{"compound": "alpha-PdBi2", "space_group": "C2/m", "method": "r2SCAN meta-GGA", "absorptive part of the interband relative permittivity at 0.5 eV": 81, "absorptive part of the interband relative permittivity at 0.75 eV": 59, "absorptive part of the interband relative permittivity at 1 eV": 46, "absorptive part of the interband relative permittivity at 1.25 eV": 39, "absorptive part of the interband relative permittivity at 1.5 eV": 35, "absorptive part of the interband relative permittivity at 2 eV": 28}
{"compound": "HfPt2Si", "space_group": "Cmcm", "method": "r2SCAN meta-GGA", "absorptive part of the interband relative permittivity at 0.5 eV": 16, "absorptive part of the interband relative permittivity at 0.75 eV": 12, "absorptive part of the interband relative permittivity at 1 eV": 11, "absorptive part of the interband relative permittivity at 1.25 eV": 10, "absorptive part of the interband relative permittivity at 1.5 eV": 12, "absorptive part of the interband relative permittivity at 2 eV": 18}
{"compound": "In2NiSr", "space_group": "Cmcm", "method": "r2SCAN meta-GGA", "absorptive part of the interband relative permittivity at 0.5 eV": 54, "absorptive part of the interband relative permittivity at 0.75 eV": 44, "absorptive part of the interband relative permittivity at 1 eV": 31, "absorptive part of the interband relative permittivity at 1.25 eV": 28, "absorptive part of the interband relative permittivity at 1.5 eV": 22, "absorptive part of the interband relative permittivity at 2 eV": 13}
{"compound": "InAgZr4", "space_group": "Cmmm", "method": "r2SCAN meta-GGA", "absorptive part of the interband relative permittivity at 0.5 eV": 72, "absorptive part of the interband relative permittivity at 0.75 eV": 51, "absorptive part of the interband relative permittivity at 1 eV": 35, "absorptive part of the interband relative permittivity at 1.25 eV": 30, "absorptive part of the interband relative permittivity at 1.5 eV": 23, "absorptive part of the interband relative permittivity at 2 eV": 20}
{"compound": "AgPtMg2", "space_group": "P4/mmm", "method": "r2SCAN meta-GGA", "absorptive part of the interband relative permittivity at 0.5 eV": 54, "absorptive part of the interband relative permittivity at 0.75 eV": 31, "absorptive part of the interband relative permittivity at 1 eV": 23, "absorptive part of the interband relative permittivity at 1.25 eV": 15, "absorptive part of the interband relative permittivity at 1.5 eV": 14, "absorptive part of the interband relative permittivity at 2 eV": 8.5}
{"compound": "La3CS2", "space_group": "C2/c", "method": "r2SCAN meta-GGA", "absorptive part of the interband relative permittivity at 3 eV": 4.0, "absorptive part of the interband relative permittivity at 5 eV": 5.4}
{"compound": "BaPt3In2", "space_group": "P6/mmm", "method": "r2SCAN meta-GGA", "absorptive part of the interband relative permittivity at 3 eV": 5.4, "absorptive part of the interband relative permittivity at 5 eV": 6.8}
{"compound": "Cu3GeSe4", "space_group": "I-42m", "method": "r2SCAN meta-GGA", "absorptive part of the interband relative permittivity at 0.5 eV": 18, "absorptive part of the interband relative permittivity at 0.75 eV": 9.1, "absorptive part of the interband relative permittivity at 1 eV": 3.7, "absorptive part of the interband relative permittivity at 1.25 eV": 2.2, "absorptive part of the interband relative permittivity at 1.5 eV": 3.5, "absorptive part of the interband relative permittivity at 2 eV": 5.1}
{"compound": "Bi2NiSr", "space_group": "P4/nmm", "method": "r2SCAN+rVV10", "absorptive part of the interband relative permittivity at 0.5 eV": 43, "absorptive part of the interband relative permittivity at 0.75 eV": 26, "absorptive part of the interband relative permittivity at 1 eV": 12, "absorptive part of the interband relative permittivity at 1.25 eV": 13, "absorptive part of the interband relative permittivity at 1.5 eV": 9.8, "absorptive part of the interband relative permittivity at 2 eV": 7.0}
{"compound": "RuCaSrO4", "space_group": "I4mm", "method": "r2SCAN meta-GGA", "absorptive part of the interband relative permittivity at 3 eV": 2.3, "absorptive part of the interband relative permittivity at 5 eV": 2.5}
{"compound": "InTa2C", "space_group": "P6_3/mmc", "method": "r2SCAN meta-GGA", "absorptive part of the interband relative permittivity at 0.5 eV": 22, "absorptive part of the interband relative permittivity at 0.75 eV": 23, "absorptive part of the interband relative permittivity at 1 eV": 32, "absorptive part of the interband relative permittivity at 1.25 eV": 31, "absorptive part of the interband relative permittivity at 1.5 eV": 17, "absorptive part of the interband relative permittivity at 2 eV": 14}
{"compound": "GaRuY2C", "space_group": "P4/mmm", "method": "r2SCAN meta-GGA", "absorptive part of the interband relative permittivity at 0.5 eV": 36, "absorptive part of the interband relative permittivity at 0.75 eV": 23, "absorptive part of the interband relative permittivity at 1 eV": 19, "absorptive part of the interband relative permittivity at 1.25 eV": 17, "absorptive part of the interband relative permittivity at 1.5 eV": 20, "absorptive part of the interband relative permittivity at 2 eV": 22}
{"compound": "CaIr2Zn3", "space_group": "Cmcm", "method": "r2SCAN meta-GGA", "absorptive part of the interband relative permittivity at 0.5 eV": 78, "absorptive part of the interband relative permittivity at 0.75 eV": 37, "absorptive part of the interband relative permittivity at 1 eV": 20, "absorptive part of the interband relative permittivity at 1.25 eV": 14, "absorptive part of the interband relative permittivity at 1.5 eV": 13, "absorptive part of the interband relative permittivity at 2 eV": 12}
{"compound": "Al2Ba3Ge3", "space_group": "Cmcm", "method": "r2SCAN meta-GGA", "absorptive part of the interband relative permittivity at 3 eV": 20, "absorptive part of the interband relative permittivity at 5 eV": 5.7}
{"compound": "MgBa2", "space_group": "P4/mmm", "method": "r2SCAN meta-GGA", "absorptive part of the interband relative permittivity at 3 eV": 5.7, "absorptive part of the interband relative permittivity at 5 eV": 1.8}
{"compound": "NiZr2", "space_group": "Pnma", "method": "r2SCAN meta-GGA", "absorptive part of the interband relative permittivity at 0.5 eV": 63, "absorptive part of the interband relative permittivity at 0.75 eV": 43, "absorptive part of the interband relative permittivity at 1 eV": 36, "absorptive part of the interband relative permittivity at 1.25 eV": 33, "absorptive part of the interband relative permittivity at 1.5 eV": 25, "absorptive part of the interband relative permittivity at 2 eV": 20}